SrBi₂TiO₆ (space group R3), at 4 gigapascals by DFT (PBEsol) -> static εr 31.1
D019 Mn₃Ge, biaxially strained by +0.8% in the (0001) plane by DFT (r2SCAN) -> V/N 14.3 A^3/atom
KRhSe₂ (space group R3m), biaxially strained by +1.5% in the (0001) plane by DFT (r2SCAN) -> softest optical mode frequency at q = 0 (negative if unstable) 100.6 1/cm
rhombohedral Bi₂Se₃ (space group R3̄m), -1.2% axial strain in the [112̄0] direction by GFN1-xTB (tight binding) -> E_strained − E_unstrained 0.607 meV/atom, tension-positive uniaxial stress -0.620 GPa
LuSbI₆ (space group C2) by HSE06+D3(BJ) -> theoretical smallest direct gap 3.141 eV, hole effective mass mh* harmonically averaged over directions 0.905 m_e, G_Hill 8.85 GPa, Young's modulus E in the Hill approximation 22.23 GPa, Poisson's ratio νH in the Hill approximation 0.255
Rb₄AlGa₃Si₂Ge₂ (space group Imm2), +0.8% axial strain in the [001] direction by DFT (r2SCAN) -> lattice parameter a 4.221 Å, lattice parameter b 23.14 Å, lattice parameter c 7.378 Å, density 3.592 g/cm³, average distance from each atom to its closest neighbor 2.887 Å, minimum distance from Rb to its nearest neighbors 3.775 Å
I8Br3Cl (space group P1) by r2SCAN+D3(BJ) -> G_Hill 3.97 GPa, Young's modulus E in the Hill approximation 10.36 GPa, Γ-point frequency of the computational cell's topmost phonon branch 214.6 1/cm, I₂Br–I₂Cl mixing energy (C2 endmembers as reference) 0.503 meV/atom, Poisson's ratio νH in the Hill approximation 0.306
Ba₅Mg (space group P6̄2m) by MACE-MPA-0 (machine-learned potential) -> softest optical mode frequency at q = 0 (negative if unstable) -33.82 1/cm
RbAgS (space group P6₃/mmc) by r2SCAN0 -> theoretical smallest direct gap 2.260 eV
TiPb₂O₆ (space group P3̄1m) by WC -> bulk modulus 158 GPa
BaInP (space group P3m1) by PBEsol+D3(BJ) -> formation energy per atom -0.68 eV atom⁻¹
NaHf₂N₃ (space group P3̄m1), biaxially strained by +0.5% in the (0001) plane by WC -> theoretical smallest direct gap 2.540 eV